Zn4Ag8Ca (C2/m), Ca_{i}^0 center, 26-atom cell | r²SCAN+D3(BJ) | density of states within about 0.4 eV of the Fermi energy 0.311 states/eV per atom